Calculated properties

According to r2SCAN+U, VSr3O5 (I-42d) has a crystal density of 5.09 g/cc and an energy above the lowest-energy combination of other phases of 16 meV atom⁻¹.
At the DFT-r2SCAN level, MnPr2TlTe5 (P2/c) shows a crystal density of 6.56 g/cc, an energy above the lowest-energy combination of other phases of 62 meV atom⁻¹ and a density of states at the Fermi level of 0.07 per eV per atom.
At the DFT-r2SCAN level, Ti5Na2Se8 (C2/m) shows a crystal density of 4.83 g/cc, an E_coh per atom of 4.39 eV/atom and a density of states at the Fermi level of 0.329 per eV per atom.
According to r2SCAN+U, Bi4Fe2O9 (Pc) has a crystal density of 8.16 g/cc and an energy above the lowest-energy combination of other phases of 63 meV atom⁻¹.